{"compound": "HfRh5", "space_group": "Cmmm", "method": "DFT (PBEsol)", "compression modulus [GPa]": 258}
{"compound": "rhombohedral InGa6As7", "space_group": "R3m", "method": "HSE06 hybrid DFT", "calculated minimum vertical band gap [eV]": 0.888}